[r2SCAN+U] Sr2NiIrO6 (space group P1) (remark: has imaginary modes): lowest phonon frequency ω_min (imaginary shown as negative) = -48 cm^-1, maximum phonon frequency = 761 cm^-1
[r2SCAN meta-GGA] YGa6 (space group P4/nbm) (remark: has imaginary modes): lowest phonon frequency ω_min (imaginary shown as negative) = -22 cm^-1, maximum phonon frequency = 262 cm^-1
[r2SCAN meta-GGA] FeGeOTe (space group P212121) (remark: has imaginary modes): lowest phonon frequency ω_min (imaginary shown as negative) = -45 cm^-1
[r2SCAN meta-GGA] SRO327 (space group I4/mmm) (remark: has imaginary modes): lowest phonon frequency ω_min (imaginary shown as negative) = -121 cm^-1
[r2SCAN+rVV10] Ba6Bi2SbP (space group P21/c) (remark: has imaginary modes): lowest phonon frequency ω_min (imaginary shown as negative) = -10 cm^-1, maximum phonon frequency = 227 cm^-1, highest Γ-point LO phonon wavenumber = 227 cm^-1
[r2SCAN meta-GGA] RuP3O9 (space group C2/c) (remark: has imaginary modes): lowest phonon frequency ω_min (imaginary shown as negative) = -86 cm^-1, maximum phonon frequency = 1290 cm^-1, highest Γ-point LO phonon wavenumber = 1289 cm^-1
[r2SCAN meta-GGA] Ca2ScSbO6 (space group C2/m) (remark: has imaginary modes): lowest phonon frequency ω_min (imaginary shown as negative) = -125 cm^-1, maximum phonon frequency = 784 cm^-1, highest Γ-point LO phonon wavenumber = 784 cm^-1
[r2SCAN meta-GGA] La3(SeO3)4F (space group P63mc) (remark: has imaginary modes): lowest phonon frequency ω_min (imaginary shown as negative) = -14 cm^-1, maximum phonon frequency = 862 cm^-1, highest Γ-point LO phonon wavenumber = 862 cm^-1
[r2SCAN+rVV10] silicon monotelluride (space group C2) (remark: has imaginary modes): lowest phonon frequency ω_min (imaginary shown as negative) = -45 cm^-1, maximum phonon frequency = 501 cm^-1, highest Γ-point LO phonon wavenumber = 491 cm^-1
[r2SCAN meta-GGA] BaAu2F12 (space group P-43m) (remark: has imaginary modes): lowest phonon frequency ω_min (imaginary shown as negative) = -55 cm^-1, maximum phonon frequency = 681 cm^-1
[r2SCAN+rVV10] RbTl4Cl5 (space group Immm) (remark: has imaginary modes): lowest phonon frequency ω_min (imaginary shown as negative) = -20 cm^-1, maximum phonon frequency = 176 cm^-1, highest Γ-point LO phonon wavenumber = 176 cm^-1
[r2SCAN meta-GGA] Na3MgHP2O8 (space group P-1) (remark: has imaginary modes): lowest phonon frequency ω_min (imaginary shown as negative) = -475 cm^-1, maximum phonon frequency = 1573 cm^-1, highest Γ-point LO phonon wavenumber = 1573 cm^-1